Formula & Space group & Case & Method & Remark & Result \\
\hline
AlBiTe3 & No. 11 & (010) slab, 4.1 Å thick & MS0 & doubtful: it includes the strain energy of another functional's geometry & specific surface energy 0.2 J/m² \\
InGa2P2As & P3m1 & - & DFT-PBEsol & - & computed maximum bandgap in the neighbourhood of the Fermi energy 0.599 eV; computed energy gap between occupied and unoccupied states 0.599 eV \\
NaCdPS4 & I-4 & (100) surface, 12.8 Å film & MACE-MPA-0 (machine-learned potential) & - & specific surface energy 0.2 J/m² \\
Al2PN & No. 8 & - & DFT-r2SCAN & - & enthalpy of formation -1.0 eV/atom \\
Pt2B & No. 194 & Au_Pt defect, sublattice concentration 1/16 & DFT-PBEsol & - & substitution energy 0.7 eV \\
CdAg2GeSe3Te & No. 8 & - & DFT-PBEsol & - & bulk modulus 51 GPa \\
SrAuP & P213 & (001) surface, 6.5 Å film & DFT-PBEsol & - & specific surface energy 0.8 J/m² \\
LuScS3 & No. 62 & - & DFT-PBEsol & - & V/N 21 A^3/atom \\